DFT results

Within the study of doping limits (r2SCAN, against HSE06's band edges), tetragonal NaMg3Ga3Te8 (sodium magnesium gallium telluride) (space group P-4) is found to have a p-type dopability limit above the valence band edge of 0.89 eV, an n-type Fermi-level pinning position below the conduction band edge of 0.68 eV and a lower of the two doping limits, each measured into the gap from its band edge of 0.68 eV.